DFT results

compound & symmetry & functional & electron effective mass [electron masses] & expt. \\
\hline
orthorhombic calcium tellurate & #60 & r2SCAN & 0.58 & - \\
BaBi2Ta2O9 & I4/mmm & r2SCAN & 0.49 & - \\
orthorhombic SrCaPb & #62 & r²SCAN+rVV10 & 0.26 & - \\
tetragonal Sc$_{2}$O$_{2}$ICl & #99 & r²SCAN+D4 & 3.54 & - \\
α-sodium antimony disulfide & - & r²SCAN+rVV10 & 0.38 & - \\
tetragonal Tl$_{4}$BaS$_{3}$ & #140 & r2SCAN & 0.27 & - \\
orthorhombic ZnBe$_{2}$I$_{4}$Br$_{2}$ & #72 & r²SCAN+rVV10 & 1.40 & - \\
tetragonal CdZnSi$_{2}$As$_{4}$ & #82 & r²SCAN+rVV10 & 0.14 & - \\
rhombohedral Ba$_{7}$HfSn$_{6}$O$_{21}$ & #166 & r2SCAN & 0.28 & - \\
MnGe3Te4 & P3m1 & r²SCAN+rVV10 & 0.58 & - \\
trigonal BiSbSe$_{2}$Br$_{2}$ & #156 & r²SCAN+rVV10 & 0.41 & - \\
Li5Cd2O4 & P2/c & r2SCAN & 0.59 & - \\
alpha-manganese sulfide & #225 & r2SCAN & 1.53 & - \\
cubic Rb$_{2}$NaTlI$_{6}$ & #225 & r²SCAN+rVV10 & 0.19 & - \\
orthorhombic samarium chromite & #62 & r2SCAN & 1.15 & - \\
cinnabar (mercury sulfide) & #154 & r2SCAN & 0.58 & HgS (β, F-43m): electron mass = 0.028 m_e \\